First-principles data

Calculations on P_i migration in ZrN (Fm-3m) (ground state P on a N site with the N atom pushed out, 1 bar P2, dilute limit, no compound formation) with RPBE + harmonic transition-state theory on rescaled r2SCAN geometries and vibrations (remark: not checked against measurements; the small cell strains the saddle, raising its energy) yield a log10 permeability in atoms/(m·s) at 100 °C of -84.3, a log10 permeability in atoms/(m·s) at 400 °C of -38.7 and a log10 permeability in atoms/(m·s) at 800 °C of -17.5.
With RPBE + harmonic transition-state theory on rescaled r2SCAN geometries and vibrations, we obtain for I_i migration in Ni3Si (Pm-3m) (ground state I on a Si site with the Si atom pushed out, 1 bar I2, dilute limit, no compound formation) (remark: not checked against measurements; the lowest interstitial has a host atom off its site, which may take a high barrier to reach; the whole cell distorts with the interstitial, so it may depend much on the cell's size; the small cell strains the interstitial, raising its energy; the small cell strains the saddle, raising its energy; one saddle of the network is mostly a move of host atoms, with an assumed prefactor; a lower path may have been missed; reaching this path from the most stable site may cost more) a log10 permeability in atoms/(m·s) at 100 °C of -104.4, a log10 permeability in atoms/(m·s) at 400 °C of -50.2 and a log10 permeability in atoms/(m·s) at 800 °C of -24.9.
Calculations on I migration by the interstitial mechanism in Mo (Im-3m) (under 1 bar each of HI and H2, as if the solution stayed dilute and no compound formed) with r2SCAN + harmonic transition-state theory (remark: not checked against measurements; the small cell strains the interstitial, raising its energy; the small cell strains the saddle, raising its energy) yield a log10 permeability in atoms/(m·s) at 100 °C of -141.7, a log10 permeability in atoms/(m·s) at 400 °C of -71.4 and a log10 permeability in atoms/(m·s) at 800 °C of -38.7.
Calculations on H migration by the interstitial mechanism in CoSi (P213) (no tunneling, under 1 bar of H2, as if the solution stayed dilute and no compound formed) with r2SCAN + harmonic transition-state theory (remark: not checked against measurements; one hop wasn't confirmed by a DFT saddle, so a barrier may be higher) yield a log10 permeability in atoms/(m·s) at 100 °C of -6.2, a log10 permeability in atoms/(m·s) at 400 °C of 5.2 and a log10 permeability in atoms/(m·s) at 800 °C of 10.5.